Computed values

| Compound | Case | Theory | Remark | Hubbard U of the defect level, U_eff, with q = +1 as the middle charge state [eV] |
|---|---|---|---|---|
| O on C's site near the interface of SiO2 on the polar faces of 4H-SiC | 6.2 Å into the 4H-SiC from interface 2, the C face, (000-1), of 4H-SiC against SiO2, at a site bonded to 4 Si | TASK | one site in one model; the same calculation in HSE06 missed its lab check | 0.26 |